First-principles data

ScTeSe(010) slab (space group Cmcm, #63), 21.7 Å thick by MACE-MPA-0 (machine-learned potential) -> specific surface energy 0.4 J/m²